Crystal; Symmetry; Case; Method; Remark; Result
GaPdMg; I4mm; -; WC; -; lowest optical phonon frequency at Γ (imaginary shown as negative) 133.3 1/cm
Ca3SeTe2; P-3m1; -; GGA-PBEsol; -; "lowest optical phonon frequency at Γ (imaginary shown as negative) 75.13 1/cm; average high-frequency dielectric constant 6.608; static refractive index n(0) averaged over directions 2.571; signed birefringence (n_ε − n_ω) -0.013"
TaS2; -; atomically thin sheet; SevenNet-0 (machine-learned potential); -; lowest optical phonon frequency at Γ (imaginary shown as negative) 125.6 1/cm
Mo14NbTi; Cmmm; -; PET-MAD-S 1.6 (machine-learned potential); -; lowest optical phonon frequency at Γ (imaginary shown as negative) 99.69 1/cm
BaRa2Sc3Si3H3; R3; -; GGA-PBEsol; doubtful: it relaxed to a cell whose proportions differ from the given one's by over 8%; lowest optical phonon frequency at Γ (imaginary shown as negative) -42.86 1/cm
AuSrSi2; Cmcm; -; SevenNet-0 (machine-learned potential); -; lowest optical phonon frequency at Γ (imaginary shown as negative) 22.25 1/cm
GaPdNb6; Pm-3; -; PET-OMat-S (machine-learned potential); -; lowest optical phonon frequency at Γ (imaginary shown as negative) 86.43 1/cm
NiV3Ge2Si2; Pmm2; -; MACE-MPA-0 (machine-learned potential); -; lowest optical phonon frequency at Γ (imaginary shown as negative) 72.99 1/cm
C7H10O5; P21; at 6 GPa; HSE06+D3(BJ); -; lowest optical phonon frequency at Γ (imaginary shown as negative) 67.20 1/cm
In4BNSb4; R3m; -; PET-OMat-S (machine-learned potential); -; lowest optical phonon frequency at Γ (imaginary shown as negative) 19.19 1/cm
Cs2NiH4; I4/mmm; -; SevenNet-0 (machine-learned potential); -; lowest optical phonon frequency at Γ (imaginary shown as negative) -65.02 1/cm
Mn2NiSn; P4/mmm; -; HISS; doubtful: it relaxed to a cell whose proportions differ from the given one's by over 8%; lowest optical phonon frequency at Γ (imaginary shown as negative) 103.5 1/cm
V2ZrS; Cmcm; -; HSE; -; lowest optical phonon frequency at Γ (imaginary shown as negative) 145.0 1/cm
Cd3Sn2Se2Te3; Imm2; -; PET-OMAD-S (machine-learned potential); -; lowest optical phonon frequency at Γ (imaginary shown as negative) -29.93 1/cm
InRu2P; Cmcm; -; MACE-MPA-0 (machine-learned potential); doubtful: it relaxed to a cell whose proportions differ from the given one's by over 8%; lowest optical phonon frequency at Γ (imaginary shown as negative) 80.72 1/cm
SnPd5; Pmmn; -; PET-OMAD-S (machine-learned potential); -; lowest optical phonon frequency at Γ (imaginary shown as negative) 53.95 1/cm
Li3GaTe4; I-42m; -; PET-OMat-S (machine-learned potential); -; lowest optical phonon frequency at Γ (imaginary shown as negative) 38.43 1/cm
C5FeO5; C2/c; at 3 GPa; r²SCAN+D3(BJ); -; lowest optical phonon frequency at Γ (imaginary shown as negative) 46.36 1/cm
C14H14N4O4; P-1; at 4 GPa; r²SCAN+D3(BJ); -; lowest optical phonon frequency at Γ (imaginary shown as negative) 100.9 1/cm
CaPdGa; P21/c; -; r²SCAN; -; lowest optical phonon frequency at Γ (imaginary shown as negative) 37.83 1/cm
Hf2TiLiO6; I4/m; -; SevenNet-0 (machine-learned potential); -; lowest optical phonon frequency at Γ (imaginary shown as negative) -301.7 1/cm
ZnHgCdTe3; P3m1; -; MACE-MPA-0 (machine-learned potential); -; lowest optical phonon frequency at Γ (imaginary shown as negative) 23.46 1/cm
O2ClF; Cc; -; PBEsol+D3; -; lowest optical phonon frequency at Γ (imaginary shown as negative) 50.55 1/cm
NaSbTe2; C2/c; -; GGA-PBEsol; -; lowest optical phonon frequency at Γ (imaginary shown as negative) 29.98 1/cm